Computed values

GGA-PBEsol gives Ba5Ta4O15 [P-3m1] (+2% biaxial strain in the (0001) plane) a wavenumber of the lowest-lying optical phonon at the Brillouin zone centre (negative if imaginary) of 53.70 cm^-1, a direction-averaged optical dielectric constant of 4.825, a zero-frequency electronic refractive index (directional average) of 2.197 and an optical birefringence (extraordinary minus ordinary) of -0.135. GGA-PBEsol gives Mg<sub>2</sub>Pd<sub>2</sub>Zn [#71] a wavenumber of the lowest-lying optical phonon at the Brillouin zone centre (negative if imaginary) of 66.57 cm^-1. GGA-PBEsol predicts that Fe<sub>2</sub>Pt<sub>3</sub>Co [#12] has a wavenumber of the lowest-lying optical phonon at the Brillouin zone centre (negative if imaginary) of 90.84 cm^-1. PET-OMAD-S (machine-learned potential) gives Ba<sub>4</sub>Zn<sub>2</sub>SbAsBi<sub>2</sub> [#8] (same cell size and shape as Sr<sub>4</sub>Zn<sub>2</sub>SbAsBi<sub>2</sub>) a wavenumber of the lowest-lying optical phonon at the Brillouin zone centre (negative if imaginary) of 28.70 cm^-1. SevenNet-0 (machine-learned potential) gives Ga4Al3PAs6 [R3m] (+1.5% uniaxial strain along [0001]) a wavenumber of the lowest-lying optical phonon at the Brillouin zone centre (negative if imaginary) of 33.98 cm^-1. MACE-MPA-0 (machine-learned potential) gives CoCu<sub>2</sub>Pd<sub>2</sub> [#156] (under 16 GPa pressure) a wavenumber of the lowest-lying optical phonon at the Brillouin zone centre (negative if imaginary) of 102.0 cm^-1. GGA-PBEsol predicts that MgCu2GeSe4 [I-42m] (+3% uniaxial strain along [001], other dimensions held) has a wavenumber of the lowest-lying optical phonon at the Brillouin zone centre (negative if imaginary) of 58.60 cm^-1. HSE06 predicts that MgSc<sub>2</sub>HfO<sub>6</sub> [#146] has a wavenumber of the lowest-lying optical phonon at the Brillouin zone centre (negative if imaginary) of 177.2 cm^-1.